DFT results

Compound	System	Functional	Remark	Result
hydroxylated α-Al2O3(0001) (15.3 μ-OH nm⁻²) after adsorbing 4.4 HCl nm⁻²	1.37 nm² cell	r2SCAN+rVV10	-	average Bader charge on added H atoms coordinated to 1 Cl 0.41 e; d_H-Cl (avg.), added H bound to 1 Cl 1.359 Å
surface-aminated monoclinic HfO2(001) with 3.8 × 10¹⁴ bridging NH2/cm² and 3.8 × 10¹⁴ bridging OH/cm², after adsorption of 1.9 × 10¹⁴ HF/cm²	1.05 nm² cell	r2SCAN+rVV10	a rebuilt layer, which a real surface needn't reach; the starting surface has a lower form	average Bader charge on added H atoms coordinated to 1 N 0.42 e; d_H-N (avg.), added H bound to 1 N 1.020 Å